DFT results

formula & case & functional & remark & Hill-averaged bulk modulus [GPa] & modulus of rigidity (Hill average) [GPa] \\
\hline
monoclinic ZrO₂ (P21/c) alloyed with La and V at 3.12% and 3.12% of the metal sites, respectively & relaxed lattice parameters and positions (zero stress), one Zr₃₀LaVO₆₄ SQS, no configurational averaging & r2SCAN+rVV10 & not checked against measurements & 204 & 55 \\
polar orthorhombic ZrO₂ doped with 3.12% Sr (cation-site basis) with both compensating (1.56%) and uncompensated (1.56%) vacancies on the O sites & relaxed lattice parameters and positions (zero stress), one Zr₃₁SrO₆₂ SQS, no configurational averaging & DFT (PBEsol) & not checked against measurements & 196 & 94 \\
monoclinic (P21/c) Hf0.5Zr0.5O2 with Sc on 3.12% of the cation sites and H on 1.56% of the anion sites & stress-free, one quasi-random Zr16Hf15ScO63H cell & r2SCAN+rVV10 & not checked against measurements & 185 & 97 \\
monoclinic ZrO₂ (P21/c) alloyed with Ge and Sn at 3.12% and 3.12% of the metal sites, respectively & relaxed lattice parameters and positions (zero stress), one Zr₃₀GeSnO₆₄ SQS, no configurational averaging & r2SCAN+rVV10 & not checked against measurements & 185 & 82 \\